Pb replacing Ti (PbTi) in tetragonal CHfN2Ti2 in I4/mmm, #139 (1 of 10 replaced) was studied in r2SCAN, where its electronic density of states near the Fermi level (within about 0.4 eV) equals 0.349 states/eV per atom. Within r²SCAN+rVV10, Ga substituting for In (7-fold site) in Pt3In7 in Im-3m (7.14% Ga) (remark: doubtful) is found to have an electronic density of states near the Fermi level (within about 0.4 eV) of 0.272 states/eV per atom. A neutral C vacancy (next to 6 Zr) in HfZr3C4 in P4/mmm (32-atom cell) was studied in PBEsol, where its electronic density of states near the Fermi level (within about 0.4 eV) equals 0.214 states/eV per atom. W2GeSi3 in Cm was studied in vdW-DF-cx, where its electronic density of states near the Fermi level (within about 0.4 eV) equals 0.152 states/eV per atom. orthorhombic NbO4Ru in F222, #22 was studied in PBE (remark: doubtful), where its electronic density of states near the Fermi level (within about 0.4 eV) equals 0.475 states/eV per atom and its near-EF spin polarization equals -16.09 %. Sb substituting for Se in pyrite-type RhSe2 in Pa-3 (12.5% Sb) was studied in r2SCAN, where its electronic density of states near the Fermi level (within about 0.4 eV) equals 0.570 states/eV per atom. P replacing Te (PTe) in a sheet of Hf3S2Se2Te2 (1 of 6 replaced) was studied in PBEsol, where its electronic density of states near the Fermi level (within about 0.4 eV) equals 0.128 states/eV per atom. A neutral C vacancy (VC) in trigonal CN2Zr3 in P-3m1, #164 (24 atoms/cell) was studied in PBE, where its electronic density of states near the Fermi level (within about 0.4 eV) equals 0.297 states/eV per atom.